Simulation summary

r²SCAN+rVV10 run on chlorinated monoclinic HfO2(-111), with 9.2 Cl per nm², top Hf atom (originally bonded to 4 O and 3 Cl) carrying 1 CH3 (the surface has 1 Cl fewer), 1.31 nm² cell (remark: includes the strain of a crowded layer) finished: Bader charge of the Hf atom = 2.40 e, total Bader charge on the ligands = -0.46 e, Δz(Hf), outward positive = 2.89 angstrom, shortest Hf–surface bond length = 2.40 angstrom, N_b(Hf–surface), remaining = 4
r²SCAN+rVV10 run on (100) HfF₄, top Hf atom (originally bonded to 6 F) carrying 2 OCH3 (the surface has 2 F fewer), 1.52 nm² supercell (remark: a state may be metastable) finished: Bader charge of the Hf atom = 2.81 e, total Bader charge on the ligands = -1.17 e, Δz(Hf), outward positive = 0.02 angstrom, shortest Hf–surface bond length = 2.05 angstrom, N_b(Hf–surface), remaining = 4
r2SCAN meta-GGA run on silicon-I, substitutional Hf impurity (remark: may be far off, from a poor partition) finished: Bader charge on Hf for defect charge state q = +2 = 1.49 e, Bader charge on Hf for defect charge state q = +1 = 1.45 e, Bader charge on Hf for defect charge state q = 0 = 1.42 e
r²SCAN+rVV10 run on hexagonal molybdenum ditelluride, Hf on the Mo site finished: Bader charge on Hf for defect charge state q = -1 = 1.62 e, Bader charge on Hf for defect charge state q = -2 = 1.59 e